Computed values

crystal; case; functional; remark; result
β-Si₃N₄(0001) with 6.0 NH₂/nm² and 6.0 NH/nm²; band of the scissor of NH2 bonded to Si (3 modes per cell) at the reacting site before the step N-H* + Mo(NtBu)2(NMe2)2 → N-Mo(NtBu)2(NMe2)* + HNMe2, lateral cell size 1.5 nm²; GGA-PBEsol; "not checked against measurements; rough, from few k-points"; IR band intensity per simulation cell (sum over both field directions parallel to the surface) 29 km/mol
α-cristobalite SiO2(101) with 4.9 single silanols per nm²; band of the symmetric C-H stretch of CH3 bonded to C (one mode per cell) at the reacting site after the step O-SiMe3* + ZnEt2 → O-ZnEt* + SiMe3Et (earlier: SiMe3(NMe2) binds at O-H and loses NMe2 as HNMe2), 1.6 nm² cell; GGA-PBEsol; "not checked against measurements; the product may have lower forms; rough, from few k-points"; IR band intensity per simulation cell (sum over both field directions parallel to the surface) 30 km/mol
Ru(0001) with no preadsorbed species; band of the up-and-down vibration of H bonded to three Ru (one mode per cell) at the reacting site after the step NH3 → NH2* + H* (NH3 dissociates at a bond to H), lateral cell size 1.0 nm²; r2SCAN+rVV10; "not checked against measurements; the product may have lower forms"; infrared band strength per cell for out-of-plane polarisation 0.2 km/mol
a-InGaZnO₄ surface at a coverage of 6.9 OH/nm²; band of the Al-O stretch of OH bonded to Al and In (one mode per cell) at the reacting site before the step O-H* + O-AlCl2* → (O)2AlCl* + HCl (earlier: AlCl3 monomer binds at O-H and loses Cl as HCl), lateral cell size 1.2 nm²; GGA-PBEsol; "not checked against measurements; one small patch, and a learned potential made the glass; other bonds also changed, which the equation doesn't show"; infrared band strength per cell for out-of-plane polarisation 50 km/mol
2×1-reconstructed (100) face of silicon with one hydrogen atom chemisorbed on every dimer atom; "band of the bend of CH bonded to two C (the 6th highest in wavenumber of 9 such; one mode per cell) at the reacting site after the step Si-H* + SiPh(OMe)3 → Si-SiPh(OMe)2* + MeOH, lateral cell size 1.2 nm²"; GGA-PBEsol; "not checked against measurements; the product may have lower forms; rough, from few k-points"; IR band intensity per simulation cell (sum over both field directions parallel to the surface) 0.0 km/mol
Ir(111) with no preadsorbed species; "band of the rock of CH3 bonded to Al (mixed with the Al-C stretch of CH3 bonded to Al; 2 modes per cell) at the reacting site before the step Cl* + AlMe2* → AlMe2Cl (earlier: AlMe2Cl monomer dissociates at its bond to Cl), lateral cell size 1.0 nm²"; r2SCAN+rVV10; not checked against measurements; infrared band strength per cell for out-of-plane polarisation 2.1 km/mol
Mo(110) with no preadsorbed species; "band of the antisymmetric deformation of CH3 bonded to In and Mo (the lower in wavenumber of 2 such; one mode per cell) at the reacting site after the step InMe3 → InMe2* + Me*, lateral cell size 1.1 nm²"; GGA-PBEsol; "not checked against measurements; the product may have lower forms"; infrared band strength per cell for out-of-plane polarisation 0.0 km/mol